* non-crystalline InGaZnO4 formed by cooling at 270 kelvin per picosecond, Ga atom (bonded to 4 O at 1.81 to 1.86 Å), sample 8, generated by quenching, no defect introduced: HSE06 on r2SCAN geometries (remark: such values missed their lab check; a learned potential made the glass) ⁷¹Ga quadrupolar coupling constant C_Q -13.8 MHz
* clean TiN(100), reaction [C6H6N]* + MoCl5 → Cl* + [C6H6N]MoCl4 at a full inhibitor layer of aniline (bound by aniline → C6H6N* + ½ H2; 4.5 per nm²), slab cell with a surface area of 1.78 nm²: rev-vdW-DF2//r2SCAN+rVV10 (remark: not checked against measurements; in the adsorbed product the ligand only bridges to the surface; other bonds change too) energy change of reaction from isolated reactants to adsorbed products -0.73 eV
* hydroxylated (101) face of α-cristobalite (SiO2) bearing 4.9 Q³ silanols per nm², etch step (*O)3SiF + H2(g) → (*O)2SiHF + *OH (H2 breaking the Si-O back bond), 1.63 nm² slab model: transition-state theory on RPBE//r2SCAN+rVV10 (remark: r2SCAN+rVV10 missed its lab check on barriers) log₁₀[r(1 Torr, 25 °C)/s⁻¹] for reaction from the gas phase (r per free site) -40.6, log₁₀[r(1 Torr, 250 °C)/s⁻¹] for reaction from the gas phase (r per free site) -21.5, log₁₀[r(1 Torr, 600 °C)/s⁻¹] for reaction from the gas phase (r per free site) -11.4
* an isolated pair of neutral O and Ga atoms, lowest electronic state found, spin-unrestricted: scalar-relativistic r2SCAN 2M_S at R = 0.125 Å 1, 2M_S at R = 0.15 Å 1, 2M_S at R = 0.2 Å 1, 2M_S at R = 0.25 Å 1, 2M_S at R = 0.3 Å 1, 2M_S at R = 0.35 Å 1
* gas-phase reaction Li(NEt2) → LiH + EtN=CHMe: PBE0-D3(BJ) (remark: not checked against measurements; the saddle lies below the separated products) ΔH^‡(298 K), single step 89.0 kJ/mol, one-step activation entropy at 298 K and 1 bar 6 J/(mol K)
* single Ag atom on freestanding 1H-MoS2 monolayer with two adjacent S column vacancies (four S atoms missing): RPBE on r2SCAN+rVV10 geometries (remark: the same calculation in r2SCAN+rVV10 missed its lab check) transition-state energy for penetration relative to the free atom 1.62 eV, relative energy of the pass-through transition state (zero: adatom on pristine sheet) 1.77 eV
* Ge–H bond cleavage in GeF3-H by HF in aqueous solution, 1 M etchant, 3 more waters treated explicitly, associative channel: r2SCAN-D4/SMD//B3LYP-D4 (remark: this method missed its lab check; no saddle was found, so a constrained structure stands in for it) activation free energy from the separated reactants to the first transition state (Ge–O bond formation) at 25 °C 31.3 kJ/mol
* N2H4 adsorbed on β-Si3N4(0001) with 6.0 OH and 6.0 NH per nm², coverage 0.67 per nm², intact: r2SCAN+rVV10 (remark: not checked against measurements; the surface is metastable, as it has a lower form) adsorption energy (negative if bound) -0.90 eV